Calculated properties

- Ba1 Ca1 O6 Ru1 Sr1 (F-43m, No. 216): PBEsol+SOC (remark: not the ground state; doubtful: it includes the strain energy of another functional's geometry) enthalpy of mixing ΔH_mix from the Fm-3m end members Ba2CaRuO6 and Sr2CaRuO6 2.149 meV atom⁻¹